DFT results

Task: estimate the HISS result for an Ag$_4$Zr(001) slab (space group Immm, orthorhombic) (14.5 Å slab).
Answer: density of electronic states g(E) within roughly 0.2 eV on either side of the Fermi level 0.385 states/eV per atom

Task: estimate the DFT-PBEsol result for HgSSeTeZn$_2$ (space group Cm, monoclinic).
Answer: theoretical density 6.294 g cm⁻³, average nearest-neighbor distance ⟨d$_{NN}$⟩ 2.453 angstrom, unit-cell edge length a 21.66 angstrom, unit-cell edge length b 4.129 angstrom, c lattice constant 7.105 angstrom and lattice parameter β (conventional cell) 108.8 °

Q: What does DFT-r2SCAN give for lanthanum at the scandium position (La$_{\mathrm{Sc}}$) (site 1 of 3) in MnS$_6$Sc$_3$ (space group R3, rhombohedral) (1 of 9 replaced)?
A: The density of electronic states g(E) within roughly 0.4 eV on either side of the Fermi level is 0.252 states/eV per atom, the spin polarization near the Fermi level is 99.01 %, the total magnetic moment per cell is 12 μ_B and the maximum atom-resolved spin moment is 4.188 μ_B.

Task: estimate the PBEsol+DMFT result for a neutral magnesium monovacancy (V$_{\mathrm{Mg}}$) in MgO$_4$Ru (space group Pnc2, orthorhombic) (supercell size: 24 atoms).
Answer: largest screened d-shell local moment in the paramagnetic phase 0.295 μ_B and largest unscreened (instantaneous) d-shell local moment 1.709 μ_B

Task: estimate the DFT-HSE06 result for tin at the arsenic position (Sn$_{\mathrm{As}}$) (4-fold site) in AsBa$_3$P (space group Cmmm, orthorhombic) (1 of 6 replaced).
Answer: substitution energy 1.7 eV

Task: estimate the r2SCAN+D3(BJ)-ATM result for a Ga$_2$OSc$_4$(100) slab (space group I4/mmm, tetragonal) (4.2 Å slab).
Answer: IP 3.0 eV

Q: What does DFT-r2SCAN give for bismuth at the tellurium position (Bi$_{\mathrm{Te}}$) in Ba$_2$SeTe (space group R$\bar{3}$m, rhombohedral) (1 of 7 replaced) (remark: doubtful)?
A: The maximum atom-resolved spin moment is 0.565 μ_B.

Q: What does PBEsol+DMFT give for a neutral gold monovacancy (V$_{\mathrm{Au}}$) (next to 4 Au, 6 Mn and 2 Pd) in Au$_3$Mn$_2$Pd (space group Cmmm, orthorhombic) (supercell size: 36 atoms)?
A: The largest screened d-shell local moment in the paramagnetic phase is 4.037 μ_B and the largest unscreened (instantaneous) d-shell local moment is 4.107 μ_B.

Task: estimate the DFT-r2SCAN result for a CrTa$_{12}$(10$\bar{1}$1) slab (space group R$\bar{3}$m, rhombohedral) (9.2 Å slab).
Answer: average nearest-neighbor distance ⟨d$_{NN}$⟩ 2.676 angstrom, vertical distance between the film's topmost and bottommost nuclei 8.353 angstrom and shortest interatomic distance 2.508 angstrom

Q: What does PBEsol+D3(BJ) give for a cesium selenide(010) slab (space group Fdd2, orthorhombic) (14.4 Å slab)?
A: The computed minimum direct energy gap is 1.819 eV.

Q: What does DFT-PBEsol give for AuBaO$_2$ (space group C2/m, monoclinic)?
A: The mean atomic volume is 23 Å3/atom.

As measured, undoped SiC (24R, R3m) has a band gap of 2.73 eV (8 K, exciton energy gap).
Q: What does GFN1-xTB (tight binding) give for selenium at the carbon position (Se$_{\mathrm{C}}$) (site 7 of 8) in 24R-silicon carbide (3.12% Se substitution) (remark: doubtful)?
A: The computed largest eigenvalue gap in the neighborhood of the Fermi level is 0.624 eV.